First-principles data

Q: What does r²SCAN give for a rock-salt strontium monosulfide(001) slab (Fm-3m, No. 225) (17.9 Å film)?
A: The ionisation energy is 4.75 eV.

Task: estimate the HSE06 result for the point defect Ni(Co) in CoFeGaHf (F-43m, No. 216) (1 in 8).
Answer: D(E) averaged from about 0.4 eV below to about 0.4 eV above E_F 0.256 states/eV per atom

Q: What does HSE06 give for an Ir3Ni(110) slab (P4/mmm, No. 123) (3.8 Å film)?
A: The calculated band gap is 0.00 eV.

Q: What does HSE06 give for FPuS (P4/nmm, No. 129) (remark: doubtful: the result may have an error that comes from the set-up or the analysis)?
A: The maximum site-projected spin moment is 4.656 Bohr magnetons.

Task: estimate the BEEF-vdW result for a CuRh5(110) slab (C2/m, No. 12) (13.6 Å film) (remark: doubtful: it includes the strain energy of another functional's geometry).
Answer: E_surf 2.30 J/m²

Task: estimate the r²SCAN result for a neutral Cs vacancy in CsKCdSn (Amm2) (32-atom cell) (remark: doubtful: the moment doesn't fit the electron count, so bands are partly filled on this k-mesh).
Answer: total spin moment per cell 0.752 Bohr magnetons and maximum site-projected spin moment 0.189 Bohr magnetons

Task: estimate the r²SCAN result for a neutral Ni vacancy (site 2 of 3) in Ni3Sb (I4/mmm) (32-atom cell).
Answer: D(E) averaged from about 0.4 eV below to about 0.4 eV above E_F 0.751 states/eV per atom

Task: estimate the r²SCAN+rVV10 result for a Rh6Sc5Zr(010) slab (Cmmm, No. 65) (20.2 Å film).
Answer: WF 4.04 eV

Q: What does rigid-ion Morse (force field) give for an O5Sr2Zn3(010) slab (Immm, No. 71) (4.2 Å film)?
A: The E_surf is 0.84 J/m².

Q: What does PBEsol give for the point defect Pd(Ru) in Al3Ru2 (I4/mmm, No. 139) (1 in 18)?
A: The D(E) averaged from about 0.4 eV below to about 0.4 eV above E_F is 0.305 states/eV per atom.

Q: What does r²SCAN+D3(BJ) give for the point defect V(Al)⁰ (site 3 of 4) in AlGaSeTe (P3m1, No. 156) (48-atom cell) (remark: doubtful)?
A: The total spin moment per cell is 0.375 Bohr magnetons and the maximum site-projected spin moment is 0.029 Bohr magnetons.

Q: What does vdW-DF-cx give for V substituting for Ag in delafossite AgAlO2 (R-3m) (1 in 7) (remark: doubtful: the moment doesn't fit the electron count, so bands are partly filled on this k-mesh)?
A: The total spin moment per cell is 3.855 Bohr magnetons and the maximum site-projected spin moment is 2.806 Bohr magnetons.